Calculated properties

Task: estimate the r2SCAN+rVV10 result for the 180° DW on (101̄0) in wurtzite-type Zn₀.₇₅₀Cd₀.₂₅₀O (IDB* zigzag inversion boundary, a single random decoration of 216 lattice sites) (remark: not checked against measurements).
Answer: DW energy 150 mJ/m² and mean domain-wall motion barrier (rigid planar wall, one step) 219 mJ/m²

Task: estimate the LDA on r2SCAN+rVV10 geometries result for the (010) 180° DW in polar Pca21-phase ZrO₂ (no reversal of the tetragonal pattern, polar layers displaced by half a cell, a strained 0% and b strained -1.5% in the plane normal to the polar axis) (remark: not checked against measurements).
Answer: DW energy 321 mJ/m² and barrier for the whole wall to move one step, with oxygen staying in its cation tetrahedron 43.3 mJ/m²

Q: What does HSE06 on r2SCAN+rVV10 geometries give for the (110) 180° DW in polar Pca21-phase Hf₀.₇₅Zr₀.₂₅O₂ (with the tetragonal pattern kept and the polar layers in register, cations ordered with one Zr in each 12-atom cell) (remark: not checked against measurements; the cell's two walls differ)?
A: The DW energy is 326.7 mJ/m² and the barrier for the whole wall to move one step, with oxygen staying in its cation tetrahedron is 56.7 mJ/m².

Q: What does r2SCAN+rVV10 give for the 180° domain wall on (010) in polar orthorhombic (Pca21) Hf0.929Ti0.071O2 (with the tetragonal pattern reversed and the polar layers in register, which is locally Pbca, one random arrangement of 168 sites) (remark: not checked against measurements)?
A: The DW energy is -32 mJ/m² and the mean barrier for the wall to move one step, held flat (with oxygen crossing the cation plane) is 242 mJ/m².

Q: What does HSE06 on r2SCAN+rVV10 geometries give for the 180° DW on (101̄0) in wurtzite-type Al₀.₇₅₀Y₀.₂₅₀N (IDB* zigzag inversion boundary, a single random decoration of 216 lattice sites) (remark: not checked against measurements)?
A: The DW energy is 101 mJ/m² and the mean domain-wall motion barrier (rigid planar wall, one step) is 406 mJ/m².

Task: estimate the r2SCAN result for the 180° domain wall on (110) in tetragonal BaTiO3 (at -2% biaxial strain across the polar axis) (remark: not checked against measurements).
Answer: DW energy 33.2 mJ/m², energy barrier for domain-wall motion by one step, per unit area 108.7 mJ/m² and domain-to-domain polarization change, ΔP 104.0 μC cm⁻²

Task: estimate the HSE06 on r2SCAN+rVV10 geometries result for the 180° DW on (213̄0) in wurtzite-type Ga₀.₉₃₅Sc₀.₀₆₅N (IDB* domain wall, kink-to-kink distance 2½ cells, step carried by the kinks already present, one random site decoration over 216 sites) (remark: not checked against measurements).
Answer: DW energy 307 mJ/m²

Task: estimate the HSE06 on r2SCAN+rVV10 geometries result for the (010) 180° DW in polar Pca21-phase Hf₀.₈₇₅Zr₀.₁₂₅O₂ (tetragonal pattern flipped at the wall, polar layers unshifted, local structure as in the Pbca phase, one random solid-solution snapshot, N = 168 sites) (remark: not checked against measurements).
Answer: DW energy -16 mJ/m² and mean barrier for the wall to move one step, held flat (with oxygen crossing the cation plane) 282 mJ/m²

Q: What does LDA on r2SCAN+rVV10 geometries give for the 180° DW on (314̄0) in wurtzite-type AlN (kinked IDB*, kink spacing 3½ cells, migrating by kink motion, +2% biaxial strain perpendicular to the polar axis) (remark: not checked against measurements)?
A: The DW energy is 264.8 mJ/m² and the energy barrier for domain-wall motion by one step, per unit area is 112.3 mJ/m².

Task: estimate the PBEsol result for the 180° domain wall on (31-40) in wurtzite MgS (an IDB* with a kink every 3½ cells, whose step moves those kinks, at -3% biaxial strain across the polar axis) (remark: not checked against measurements).
Answer: DW energy 114.5 mJ/m², energy barrier for domain-wall motion by one step, per unit area 65.1 mJ/m² and domain-to-domain polarization change, ΔP 122.0 μC cm⁻²

Q: What does HSE06 on r2SCAN+rVV10 geometries give for the 180° DW on (101̄0) in wurtzite-type Al₀.₅₇₄Zn₀.₂₁₃Ti₀.₂₁₃N (IDB* zigzag inversion boundary, a single random decoration of 216 lattice sites) (remark: not checked against measurements)?
A: The DW energy is 199 mJ/m².

Q: What does HSE06 on r2SCAN+rVV10 geometries give for the 180° DW on (213̄0) in wurtzite-type ZnO (kinked IDB*, kink spacing 2½ cells, migrating by kink motion, +5% biaxial strain perpendicular to the polar axis) (remark: not checked against measurements)?
A: The DW energy is 118.2 mJ/m² and the energy barrier for domain-wall motion by one step, per unit area is 37.1 mJ/m².

Task: estimate the HSE06 on r2SCAN+rVV10 geometries result for LiNbO₃ (space group R3c), 180° domain boundary on (101̄0) (X-type domain wall, biaxial strain +2% (⊥ c)) (remark: not checked against measurements; the cell's two walls differ).
Answer: DW energy 198.8 mJ/m² and energy barrier for domain-wall motion by one step, per unit area 20.6 mJ/m²

Task: estimate the LDA on r2SCAN+rVV10 geometries result for the 180° domain wall on (10-10) in wurtzite Al0.574Sc0.213Y0.213N (the zigzag inversion boundary IDB*, one random arrangement of 216 sites) (remark: not checked against measurements).
Answer: DW energy 173 mJ/m² and mean domain-wall motion barrier (rigid planar wall, one step) 222 mJ/m²

Q: What does r2SCAN give for the head-to-tail 90° domain wall on the (011) plane in Pca21 HfO₂ (a twin that exchanges b and c, by the operation (-a,c,b)) (remark: not checked against measurements)?
A: The DW energy is 616.2 mJ/m², the barrier for the whole wall to move one step, with oxygen staying in its cation tetrahedron is 134.7 mJ/m² and the ΔP across the wall (O staying in its cation tetrahedron) is 73.9 μC cm⁻².

Q: What does LDA on r2SCAN+rVV10 geometries give for the 180° domain wall on (110) in polar orthorhombic (Pca21) Hf0.5Zr0.5O2 (a twin that exchanges a and b, by the operation (b,a,-c), cations ordered in planes that alternate along c) (remark: not checked against measurements)?
A: The DW energy is 522.8 mJ/m² and the barrier for the whole wall to move one step, with oxygen staying in its cation tetrahedron is 90.7 mJ/m².

Task: estimate the HSE06 on r2SCAN+rVV10 geometries result for LiTaO₃ (space group R3c), 180° domain boundary on (101̄0) (the X wall) (remark: not checked against measurements; the cell's two walls differ).
Answer: DW energy 80.9 mJ/m² and energy barrier for domain-wall motion by one step, per unit area 9.5 mJ/m²

Task: estimate the HSE06 on r2SCAN+rVV10 geometries result for the 180° DW on (101̄0) in wurtzite-type GaP (IDB* running along the zigzag direction) (remark: not checked against measurements).
Answer: DW energy 236 mJ/m² and energy barrier for domain-wall motion by one step, per unit area 522.5 mJ/m²

Task: estimate the HSE06 on r2SCAN+rVV10 geometries result for the 180° domain wall on (10-10) in wurtzite Ga0.583Y0.417N (the zigzag inversion boundary IDB*, one random arrangement of 216 sites) (remark: not checked against measurements; the walls aren't all flat).
Answer: DW energy 137 mJ/m² and mean domain-wall motion barrier (rigid planar wall, one step) 214 mJ/m²

Q: What does r2SCAN on r2SCAN+rVV10 geometries give for the 180° DW on (101̄0) in wurtzite-type Al₀.₅₀₀Sc₀.₅₀₀N (IDB* zigzag inversion boundary, a single random decoration of 216 lattice sites) (remark: not checked against measurements)?
A: The DW energy is 133 mJ/m² and the mean domain-wall motion barrier (rigid planar wall, one step) is 139 mJ/m².

Task: estimate the HSE06 on r2SCAN+rVV10 geometries result for the 180° DW on (112̄0) in wurtzite-type BN (armchair polarity inversion boundary) (remark: not checked against measurements).
Answer: DW energy 944.4 mJ/m² and energy barrier for domain-wall motion by one step, per unit area 1012.5 mJ/m²

Task: estimate the r2SCAN+rVV10 result for the 180° DW on (112̄0) in wurtzite-type ZnSe (armchair IDB, -3% biaxial strain in the c-plane) (remark: not checked against measurements).
Answer: DW energy 225.1 mJ/m², energy barrier for domain-wall motion by one step, per unit area 149.5 mJ/m², activationless field for motion of the whole domain wall at 0 K 27 MV/cm and domain-to-domain polarization change, ΔP 126.1 μC cm⁻²

Q: What does HSE06 on r2SCAN+rVV10 geometries give for the 180° DW on (112̄0) in wurtzite-type Al₀.₅₈₃Y₀.₄₁₇N ({11-20} inversion domain boundary, 240 sites, one random draw of the alloy disorder) (remark: not checked against measurements)?
A: The DW energy is 149 mJ/m² and the mean domain-wall motion barrier (rigid planar wall, one step) is 166 mJ/m².

Q: What does LDA on r2SCAN+rVV10 geometries give for the 180° DW on (101̄0) in wurtzite-type Zn₀.₇₅₀Ca₀.₂₅₀O (IDB* zigzag inversion boundary, a single random decoration of 216 lattice sites) (remark: not checked against measurements)?
A: The DW energy is 108 mJ/m² and the mean domain-wall motion barrier (rigid planar wall, one step) is 178 mJ/m².

Q: What does r2SCAN on r2SCAN+rVV10 geometries give for the 180° DW on (101̄0) in wurtzite-type Zn₀.₅₈₃Mg₀.₄₁₇O (IDB* zigzag inversion boundary, a single random decoration of 216 lattice sites) (remark: not checked against measurements)?
A: The DW energy is 149 mJ/m² and the mean domain-wall motion barrier (rigid planar wall, one step) is 207 mJ/m².

Task: estimate the r2SCAN+rVV10 result for the 180° DW on (112̄0) in wurtzite-type Al₀.₇₅₀Y₀.₂₅₀N ({11-20} inversion domain boundary, 240 sites, one random draw of the alloy disorder) (remark: not checked against measurements).
Answer: DW energy 236 mJ/m²

Q: What does r2SCAN+rVV10 give for the 180° DW on (112̄0) in wurtzite-type CuI (armchair IDB, -3% biaxial strain in the c-plane) (remark: not checked against measurements; a lower form on the path isn't counted)?
A: The DW energy is -17.7 mJ/m².

Task: estimate the PBEsol on r2SCAN+rVV10 geometries result for the 180° domain wall on (21-30) in wurtzite Al0.833Y0.167N (an IDB* with a kink every 2½ cells, whose step moves those kinks, one random arrangement of 216 sites) (remark: not checked against measurements; a lower form on the path isn't counted).
Answer: DW energy 225 mJ/m²

Task: estimate the LDA on r2SCAN+rVV10 geometries result for the 180° DW on (213̄0) in wurtzite-type CdS (kinked IDB*, kink spacing 2½ cells, migrating by kink motion, -3% biaxial strain perpendicular to the polar axis) (remark: not checked against measurements).
Answer: DW energy 172.4 mJ/m² and energy barrier for domain-wall motion by one step, per unit area 99.7 mJ/m²

Task: estimate the PBEsol result for the 180° DW on (112̄0) in wurtzite-type CuBr (armchair IDB, -3% biaxial strain in the c-plane) (remark: not checked against measurements; a lower form on the path isn't counted).
Answer: DW energy -23.8 mJ/m²

Q: What does r2SCAN on r2SCAN+rVV10 geometries give for the (100) 180° DW in the tetragonal phase of PbTi₀.₅₀₀Hf₀.₅₀₀O₃ (one random 180-site configuration) (remark: not checked against measurements)?
A: The DW energy is 94 mJ/m² and the mean domain-wall motion barrier (rigid planar wall, one step) is 16 mJ/m².

Task: estimate the r2SCAN on r2SCAN+rVV10 geometries result for the 180° DW on (112̄0) in wurtzite-type Al₀.₅₈₃Mg₀.₂₀₈Zr₀.₂₀₈N ({11-20} inversion domain boundary, 240 sites, one random draw of the alloy disorder) (remark: not checked against measurements).
Answer: DW energy 213 mJ/m² and mean domain-wall motion barrier (rigid planar wall, one step) 156 mJ/m²